Calculated properties

compound	space group	system	functional	workfunction [eV]
Fe2CoPdNi2	-	film with its surfaces parallel to the (100) planes, ~11 Å thick, indexed on the ordered crystal's axes, outermost Ni replaced by Mn	r²SCAN	3.73
orthorhombic Cs2PdS2	Cmc21, orthorhombic	(100) facet, 5.5 Å thick	GGA-PBEsol	2.27
tetragonal Ir4Ni5	I4/mmm, tetragonal	(110) facet, 11.0 Å thick	r2SCAN-L	5.17
monoclinic Ba8AuIn2	C2/m, monoclinic	(001) facet, 7.6 Å thick	HSE12s	2.48